When hexagonal CaPd2Ga3 [P6/mmm] is calculated with r²SCAN, the colour CIELAB (L*) is 79, the colour CIELAB (a*) is 3, the colour CIELAB (b*) is 16 and the colour CIELAB (C*) is 16.
When tetragonal Nb4Ru5Al [P4/mmm] is calculated with r²SCAN, the mean Bader basin volume (Nb) is 13.1 Å³, the mean Bader basin volume (Ru) is 19.0 Å³ and the mean Bader basin volume (Al) is 6.0 Å³.
We ran r²SCAN on tetragonal TaCo2Rh [P4/mmm] and found that its elastic constant (C11) is 352 GPa, its elastic constant (C12) is 231 GPa, its elastic constant (C13) is 182 GPa, its elastic constant (C33) is 232 GPa, its elastic constant (C44) is 172 GPa and its elastic constant (C66) is 146 GPa.
When rhombohedral HfTi2C [R-3m] is calculated with r²SCAN, the mean Bader charge (Hf) is -0.54 e, the mean Bader charge (Ti) is 1.30 e and the mean Bader charge (C) is -2.06 e.